## C4H10N2S4 (space group P2_1/c, no. 14), +4.5% shear strain between [010] and [001]
rVV10 results
CBM effective mass: 1.42 m_e